K2NbH6 (P-62m); r2SCAN; net moment 0.0 μB per atom
TiSnSb (Fddd); r2SCAN; net moment 0.0 μB per atom
lithium hexafluoroantimonate (LiSbF6) (R-3); PBE; net moment 0.0 μB per atom
intermetallic ScCo3Al2 (P-3m1); PBE; net moment 0.0 μB per atom
potassium copper fluoride (KCuF4) (P2_1/m); r2SCAN; net moment 0.0 μB per atom
ordered Rb0.5Na0.5VO3 (P-1); r2SCAN; net moment 0.0 μB per atom
Bi3O4Cl (P4/mmm); PBE; net moment 0.0 μB per atom
SrLaZnInSe5 (Cmc21); r2SCAN+rVV10; net moment 0.0 μB per atom
MnTiI2Cl2 (P-3m1); r2SCAN+U+rVV10; net moment 0.0 μB per atom
tellurium chloride pentafluoride (TeClF5) (Cc); r2SCAN+D4; net moment 0.0 μB per atom
TaNS (P4/nmm); r2SCAN; net moment 0.0 μB per atom
potassium peroxide (KO) (Immm); PBE; net moment 0.0 μB per atom
YCrOSe2 (C2/m); r2SCAN (remark: the magnetic order is undecided); net moment 0.0 μB per atom
sodium lutetium gold oxide (NaLu2AuO4) (P-3m1); r2SCAN; net moment 0.0 μB per atom
strontium rhenium silicide (SrRe2Si2) (I4/mmm); r2SCAN; net moment 0.0 μB per atom
cubic perovskite cesium calcium bromide; r2SCAN+rVV10; net moment 0.0 μB per atom